Computed values

Calculations on CrSrSi₄O₁₀ [#130] with DFT-HSE06 yield a bulk modulus of 95 GPa.
With EAM (force field), we obtain for Ni₆Pd₅Co [#25] a bulk modulus of 152 GPa.
Calculations on VRe [Imma] with PET-OMat-S (machine-learned potential) yield a bulk modulus of 268 GPa.
Calculations on Pb₃CdS₃Se [#160] with SevenNet-l3i5 (machine-learned potential) yield a bulk modulus of 55 GPa.